F atom elimination from SeOF₄ upon gas-phase electron capture to leave the SeOF₃⁻ anion; ωB97M-V//ωB97X-D3(BJ) (remark: not checked against measurements); thermochemical threshold at 0 K: -2.12 eV
N₂H₄ in aqueous solution, singlet; ligand, in any protonation state: hydrazine; ωB97M-V/SMD//B3LYP-D4 with no outer waters; highest occupied orbital eigenvalue εH: -9.642 eV; orbital energy of the possibly diffuse LUMO: 1.590 eV; implicit solvation energy: -22.7 kJ mol⁻¹; dipole moment μ: 2.79 D